{"compound": "NiAl5 intermetallic", "space_group": "C2/m, no. 12", "system": "-1.5% axial strain in the [100] direction", "method": "PBE", "electronic DOS in a window of about ±0.2 eV centered on the Fermi energy [states/eV per atom]": 0.367, "strain energy [meV atom⁻¹]": 0.975, "applied uniaxial stress (σ > 0 for tension) [GPa]": -1.385}